Simulation summary

crystal	symmetry	case	theory	result
Sn$_{2}$SeS	Pmc2$_{1}$	temperature: 900, bands: hse06, carriers: holes, doping: 19	AMSET without the carriers' screening of phonons (r²SCAN's bands fitted to HSE06's, with spin-orbit coupling)	POP share of the total hole scattering rate at 900 K (pure crystal) 90 %; intrinsic hole–polar-phonon scattering rate at 900 K 160.4 per ps; thermoelectric power from AMSET for 10¹⁹ holes/cm³ at 900 K 339 uV/K
Y3AgCuAuTe6	P1	-	AMSET without the carriers' screening of phonons (r²SCAN's bands fitted to HSE06's, with spin-orbit coupling)	POP share of the total hole scattering rate at 900 K (pure crystal) 97 %; AMSET p-type PF_best/PF_worst at 900 K and the optimal doping for the best axis 1.1; AMSET best-axis power factor S²σ at optimal hole doping at 900 K 13.8 μW/(cm K²); AMSET electrical conductivity at 900 K for a hole concentration of 10¹⁹ cm⁻³ 38 S/cm; hole mobility at p = 10¹⁹ cm⁻³ and 900 K (AMSET) 24 cm2/V·s
stannite Cu2ZnGeS4	I-42m	-	AMSET without the carriers' screening of phonons (r²SCAN's bands fitted to HSE06's, with spin-orbit coupling)	POP share of the total hole scattering rate at 900 K (pure crystal) 96 %; AMSET p-type PF_best/PF_worst at 900 K and the optimal doping for the best axis 1.4; AMSET best-axis power factor S²σ at optimal hole doping at 900 K 30.1 μW/(cm K²); AMSET electrical conductivity at 900 K for a hole concentration of 10¹⁹ cm⁻³ 14 S/cm; hole mobility at p = 10¹⁹ cm⁻³ and 900 K (AMSET) 9 cm2/V·s
Ag$_{2}$CdGeS$_{4}$	Pna2$_{1}$	-	AMSET without the carriers' screening of phonons (r²SCAN's bands fitted to HSE06's, with spin-orbit coupling)	POP share of the total hole scattering rate at 900 K (pure crystal) 91 %; AMSET p-type PF_best/PF_worst at 900 K and the optimal doping for the best axis 1.8; AMSET best-axis power factor S²σ at optimal hole doping at 900 K 4.8 μW/(cm K²); AMSET electrical conductivity at 900 K for a hole concentration of 10¹⁹ cm⁻³ 2 S/cm; hole mobility at p = 10¹⁹ cm⁻³ and 900 K (AMSET) 1 cm2/V·s
SnGeSe2	R3m	temperature: 900, bands: hse06, carriers: holes, doping: 19	AMSET without the carriers' screening of phonons (r²SCAN's bands fitted to HSE06's, with spin-orbit coupling)	POP share of the total hole scattering rate at 900 K (pure crystal) 60 %; intrinsic hole–polar-phonon scattering rate at 900 K 111.3 per ps; AMSET electrical conductivity at 900 K for a hole concentration of 10¹⁹ cm⁻³ 67 S/cm; thermoelectric power from AMSET for 10¹⁹ holes/cm³ at 900 K 248 uV/K
Ru$_{2}$ZrSi	Fm$\bar{3}$m	temperature: 900, bands: hse06, carriers: holes, doping: 19	AMSET without the carriers' screening of phonons (r²SCAN's bands fitted to HSE06's, with spin-orbit coupling)	POP share of the total hole scattering rate at 900 K (pure crystal) 86 %; intrinsic hole–polar-phonon scattering rate at 900 K 51.5 per ps; thermoelectric power from AMSET for 10¹⁹ holes/cm³ at 900 K 317 uV/K
HgZnTe2	Pna21	-	AMSET without the carriers' screening of phonons (r²SCAN's bands fitted to HSE06's, with spin-orbit coupling)	POP share of the total hole scattering rate at 900 K (pure crystal) 93 %; AMSET p-type PF_best/PF_worst at 900 K and the optimal doping for the best axis 1.2; AMSET best-axis power factor S²σ at optimal hole doping at 900 K 12.0 μW/(cm K²); AMSET electrical conductivity at 900 K for a hole concentration of 10¹⁹ cm⁻³ 20 S/cm; hole mobility at p = 10¹⁹ cm⁻³ and 900 K (AMSET) 13 cm2/V·s
Zn$_{3}$TeS$_{2}$	Cc	-	AMSET without the carriers' screening of phonons (r²SCAN's bands fitted to HSE06's, with spin-orbit coupling)	POP share of the total hole scattering rate at 900 K (pure crystal) 93 %; AMSET p-type PF_best/PF_worst at 900 K and the optimal doping for the best axis 3.3; AMSET best-axis power factor S²σ at optimal hole doping at 900 K 12.1 μW/(cm K²); AMSET electrical conductivity at 900 K for a hole concentration of 10¹⁹ cm⁻³ 7 S/cm; hole mobility at p = 10¹⁹ cm⁻³ and 900 K (AMSET) 5 cm2/V·s
rutile SnO2	P42/mnm	-	AMSET without the carriers' screening of phonons (r²SCAN's bands fitted to HSE06's, with spin-orbit coupling)	POP share of the total hole scattering rate at 900 K (pure crystal) 99 %; AMSET p-type PF_best/PF_worst at 900 K and the optimal doping for the best axis 1.1; AMSET best-axis power factor S²σ at optimal hole doping at 900 K 2.5 μW/(cm K²); AMSET electrical conductivity at 900 K for a hole concentration of 10¹⁹ cm⁻³ 2 S/cm; hole mobility at p = 10¹⁹ cm⁻³ and 900 K (AMSET) 1 cm2/V·s